At the r2SCAN+rVV10 level, a sulfur-for-oxygen substitution (site 2 of 4) in Ga₂CuInO₄ (space group P1̄, no. 2) (1/16 substitution) shows a mean density of states in a window of roughly ±0.4 eV centred on EF of 0.079 states/eV per atom.
According to HSE06 hybrid DFT, a strontium-for-barium substitution in Ag₂BaSb₂ (space group Cmme, no. 67) (1/6 substitution) has a mean density of states in a window of roughly ±0.4 eV centred on EF of 0.240 states/eV per atom.